First-principles data

| compound | space group | method | mixing enthalpy with respect to P2/m Cs2AcLaS4 and P2/m Cs2AcLaSe4 [meV per atom] |
|---|---|---|---|
| Cs2AcLaSe2S2 | P2/m | rev-vdW-DF2 | 13.58 |